aqueous [La(C2O4)(H2O)7]⁺, capped square antiprismatic, singlet, ligand bound by 2 carboxyl O; ligand, in any protonation state: oxalate
functional: B3LYP-D4/C-PCM with no outer waters
shortest bond length from La to the ligand's carboxyl O: 2.531 Å
longest bond length from La to the ligand's carboxyl O: 2.539 Å
shortest bond length from La to water: 2.662 Å
longest bond length from La to water: 2.699 Å